First-principles data

The reaction [C4H12NSi]* + Mo(PhEt)2 → [C4H12NSi]Mo(PhEt)* + PhEt (Mo(PhEt)2 = bis(ethylbenzene)molybdenum) at a full inhibitor layer of bis(dimethylamino)dimethylsilane (bound by SiMe2(NMe2)2 + H* → SiC4H12N* + C2H7N; 1.8 per nm²), less one molecule per cell, on OH-terminated amorphous Al2O3 (7.2 OH nm⁻²) (1.11 nm² cell, gas at 10 Pa) was studied in transition-state theory on r2SCAN+rVV10 (remark: not checked against measurements; crowded by its periodic images; from a constrained structure, not a true saddle; one patch of a glass that a learned potential made; the slab has a lower form; with estimated vibrations), where its base-10 logarithm of the per-site net rate in s⁻¹ at 150 °C, assuming no competing reactions equals -24.5, its base-10 logarithm of the per-site net rate in s⁻¹ at 250 °C, assuming no competing reactions equals -19.8 and its base-10 logarithm of the per-site net rate in s⁻¹ at 350 °C, assuming no competing reactions equals -17.0.
The reaction BuSH → SBu* + H* (by S-H scission, opening one of the surface's Si-O bonds; BuSH = butanethiol) on dried amorphous SiO2, with strained, exposed Si and 1.4 free OH per nm² (1.45 nm² cell, gas at 10 Pa) was studied in transition-state theory on optB88-vdW//r2SCAN+rVV10 (remark: r2SCAN+rVV10 missed its lab check on sticking probabilities; one patch of a glass that a learned potential made; the product can fall back, so it assumes a further step that takes 1 s; the slab has a lower form), where its base-10 logarithm of the per-site net rate in s⁻¹ at 150 °C, assuming no competing reactions equals 4.4, its base-10 logarithm of the per-site net rate in s⁻¹ at 250 °C, assuming no competing reactions equals 4.2, its base-10 logarithm of the per-site net rate in s⁻¹ at 350 °C, assuming no competing reactions equals 1.7 and its base-10 logarithm of the per-site net rate in s⁻¹ at 450 °C, assuming no competing reactions equals -0.4.
Within transition-state theory on ωB97M-V//r2SCAN+rVV10, the reaction N-H* + SiH4 → N-SiH3* + H2 on amorphous Si3N4 with 4.3 NH2 and 4.3 NH per nm² (1.16 nm² cell, gas at 10 Pa) (remark: r2SCAN+rVV10 missed its lab check on sticking probabilities; its edge-sharing tetrahedra may be unusually reactive; one patch of a glass that a learned potential made; the saddle may be that of another motion; the slab has a lower form) is found to have a base-10 logarithm of the per-site net rate in s⁻¹ at 150 °C, assuming no competing reactions of -14.0, a base-10 logarithm of the per-site net rate in s⁻¹ at 250 °C, assuming no competing reactions of -11.2, a base-10 logarithm of the per-site net rate in s⁻¹ at 350 °C, assuming no competing reactions of -9.3 and a base-10 logarithm of the per-site net rate in s⁻¹ at 450 °C, assuming no competing reactions of -7.9.
The reaction Ru(tmm)(CO)3 → C7H5O3Ru* + H* (by C-H scission; Ru(tmm)(CO)3 = tricarbonyl(trimethylenemethane)ruthenium) at a full inhibitor layer of acetylacetone (enol) (bound by Hacac → C5H7O2* + ½ H2; 2.5 per nm²), less one molecule per cell, on clean Ru(0001) surface (1.57 nm² cell, gas at 10 Pa) was studied in transition-state theory on optB88-vdW//r2SCAN+rVV10 (remark: not checked against measurements; from a constrained structure, not a true saddle; the rate leaves out the wait in a deeper state, so may be far too fast; the top may be a constrained point on the way into the layer; with estimated vibrations), where its base-10 logarithm of the per-site net rate in s⁻¹ at 150 °C, assuming no competing reactions equals 4.1, its base-10 logarithm of the per-site net rate in s⁻¹ at 250 °C, assuming no competing reactions equals 3.7 and its base-10 logarithm of the per-site net rate in s⁻¹ at 350 °C, assuming no competing reactions equals 3.1.
Within transition-state theory on optB88-vdW//r2SCAN+rVV10, the reaction Zr(NMe2)4 → C8H23N4Zr* + H* (by C-H scission; Zr(NMe2)4 = tetrakis(dimethylamido)zirconium) at a full inhibitor layer of acetic acid (bound by AcOH → C2H3O2* + ½ H2; 7.4 per nm²), less one molecule per cell, on bare W(110) (1.48 nm² cell, gas at 10 Pa) (remark: not checked against measurements; a product has no bond to the surface, and might desorb; an unconfirmed saddle; assumes that the H is carried off; with estimated vibrations) is found to have a base-10 logarithm of the per-site net rate in s⁻¹ at 150 °C, assuming no competing reactions of -21.9, a base-10 logarithm of the per-site net rate in s⁻¹ at 250 °C, assuming no competing reactions of -19.1 and a base-10 logarithm of the per-site net rate in s⁻¹ at 350 °C, assuming no competing reactions of -17.2.
The reaction O-H* + HfCl4 → O-HfCl3* + HCl at a full inhibitor layer of 3-hexyne (bound by hexyne + H* → C6H11*; 2.5 per nm²) on OH-terminated amorphous HfO2 (6.7 OH nm⁻²) (1.19 nm² cell, gas at 10 Pa) was studied in transition-state theory on rev-vdW-DF2//r2SCAN+rVV10 (remark: not checked against measurements; includes a rearrangement of the surface; one patch of a glass that a learned potential made; with estimated vibrations), where its base-10 logarithm of the per-site net rate in s⁻¹ at 150 °C, assuming no competing reactions equals 0.2, its base-10 logarithm of the per-site net rate in s⁻¹ at 250 °C, assuming no competing reactions equals 0.1 and its base-10 logarithm of the per-site net rate in s⁻¹ at 350 °C, assuming no competing reactions equals 0.1.